Calculations on RbYOS (Pmm2) with MACE-MPA-0 (machine-learned potential) (remark: without LO-TO splitting) yield a top zone-centre optical mode of 399 1/cm. With PET-OMAD-S (machine-learned potential), we obtain for Hf4Ti3N7 (C2/m) (remark: without LO-TO splitting) a top zone-centre optical mode of 641 1/cm. Calculations on InAl₄Sb₅ (Cm) with PET-OMat-S (machine-learned potential) (remark: without LO-TO splitting) yield a top zone-centre optical mode of 306 1/cm. Calculations on Mg₃Cu₅ (C222) with PET-MAD-S 1.6 (machine-learned potential) (remark: without LO-TO splitting) yield a top zone-centre optical mode of 357 1/cm.